Simulation summary

At the GAM level, BiIn2Au6Sb3 (Pm, no. 6) shows a DOS within ~0.4 eV of E_F of 0.370 states/eV per atom.
At the OFR2 level, Co6HfZr2Si6 (I4/mmm) shows a DOS within ~0.4 eV of E_F of 0.530 states/eV per atom.
According to HISS, Ti2MoPd (P4/mmm) has a DOS within ~0.4 eV of E_F of 0.455 states/eV per atom.
According to BEEF-vdW, Al3Co4Hf (P4/mmm, no. 123) has a DOS within ~0.4 eV of E_F of 0.519 states/eV per atom, a spin polarization near E_F of 26.31 % and a largest local magnetic moment (spin contribution) of 0.351 μ_B.
At the r²SCAN level, Ca8Sr3Ba3 (P-1, no. 2) shows a DOS within ~0.4 eV of E_F of 1.262 states/eV per atom.
At the HISS level, a vanadium atom occupying a Ta lattice site (15-fold site) in Cr3Ta4 (Cmmm, no. 65) (1/16 substitution) shows a DOS within ~0.4 eV of E_F of 0.527 states/eV per atom.
According to rMS-RPBEl, V3Ta2Hf2C7 (R-3m, no. 166) has a DOS within ~0.4 eV of E_F of 0.412 states/eV per atom.
According to DFT-LDA, P substituting for O in IrO2 (Pa-3) (1 in 16) has a DOS within ~0.4 eV of E_F of 0.593 states/eV per atom.